Computed values

Crystal & Symmetry & Case & Theory & Result \\
\hline
TiVO4 & I-4m2 & (100) surface, 5.6 Å film & DFT-PBE & WF 4.61 eV \\
La2MnSb4 & P-4m2 & - & DFT-PBEsol & electronic DOS in a window of about ±0.4 eV centered on the Fermi energy 0.473 states/eV per atom; maximum local spin moment 3.173 μB \\